Simulation summary

Hf4MnRh3 in P4/mmm, (110) face, 6.8 Å thick layer by HISS -> computed bandgap 0.00 eV